CdSnO2, atomically thin sheet by PBE => average nearest-neighbor distance 2.220 Å, out-of-plane distance between the outermost atoms 1.737 Å, length of lattice vector a 4.141 Å, avg. NN distance at the Cd site (4 neighbors) 2.191 Å
ordered Nb0.5Ta0.5 (space group P4/mmm), in the unit cell of HfTa by PBE => average nearest-neighbor distance 2.949 Å, avg. NN distance at the Nb site (12 neighbors) 3.074 Å
Cr3WO12 (space group Pm), in the unit cell of WMo3O12 by rVV10 (remark: doubtful) => average nearest-neighbor distance 1.710 Å, avg. NN distance at the Cr site (5 neighbors) 1.849 Å
SnSe2 (space group Fd-3m), in the unit cell of SnS2 by r2SCAN => average nearest-neighbor distance 2.662 Å, avg. NN distance at the Se site (3 neighbors) 2.662 Å